First-principles data

formula  symmetry  case  method  density of states within about 0.4 eV of the Fermi energy [states/eV per atom]
NTeTi3  Cmcm  neutral H_i, 30 atoms/cell  HSE  0.498